Calculated properties

Within r2SCAN, Si solutes at the symmetric Σ3 (111)[1-10] tilt boundary in bcc W (interstitial impurity, 2.87 impurity atoms per nm²) is found to have a shortest silicon-tungsten distance of 2.33 Å, a net Bader charge of the Si solute atom of -0.25 e and a solute-induced expansion normal to the boundary (relative to the clean boundary) of 0.29 Å.